| Compound | Space group | System | Theory | Remark | Surface energy [J/m²] |
|---|---|---|---|---|---|
| Ni6SiS2 | I4mm, #107 | (100) surface plane, 6.9 Å thick layer | hybrid DFT (HSE06) | doubtful: it includes the strain energy of another functional's geometry | 1.12 |
| Cs4CaF5 | I4/m | (001) surface, 4.5 Å film | SevenNet-l3i5 (machine-learned potential) | - | 0.08 |
| W-Co-Pt compound WCo2Pt | I-4m2, #119 | (100) surface plane, 3.7 Å thick layer | PBEsol+SOC | doubtful: it includes the strain energy of another functional's geometry | 3.26 |
| strontium silver vanadium telluride (SrAgVTe3) | P21/m, #11 | (100) surface plane, 7.6 Å thick layer | r²SCAN+rVV10 | doubtful: it includes the strain energy of another functional's geometry | 0.61 |
| zirconium sulfide (ZrS) | P4/nmm, #129 | (100) surface plane, 8.9 Å thick layer | HSE03 | doubtful: it includes the strain energy of another functional's geometry | 1.27 |
| V-W-Mo compound VW8Mo4 | R-3m, #166 | (10-11) surface plane, 7.6 Å thick layer | hybrid DFT (HSE06) | doubtful: it includes the strain energy of another functional's geometry | 4.01 |
| CdSnAsSb | Cc | (010) surface, 9.0 Å film | DFT (r2SCAN) | - | 0.48 |
| Au-Ag-Zn compound AuAg4Zn4 | I4/mmm, #139 | (110) surface plane, 18.6 Å thick layer | SevenNet-0 (machine-learned potential) | - | 0.81 |
| ordered Zr0.5Ti0.5Pd | P4/mmm, #123 | (110) surface plane, 13.0 Å thick layer | HSEsol | doubtful: it includes the strain energy of another functional's geometry | 1.75 |
| Ta4IrCo | P4/mcc | (101) surface, 9.8 Å film | hybrid DFT (HSE06) | doubtful: it includes the strain energy of another functional's geometry | 2.87 |
| strontium copper cobalt fluoride (SrCuCo2F8) | Cmmm, #65 | (010) surface plane, 10.8 Å thick layer | DFT (PBEsol) | doubtful: the cell isn't fully relaxed | 0.30 |
| Ta-Ni compound Ta8Ni | I4/mmm, #139 | (110) surface plane, 13.5 Å thick layer | hybrid DFT (HSE06) | doubtful: it includes the strain energy of another functional's geometry | 2.86 |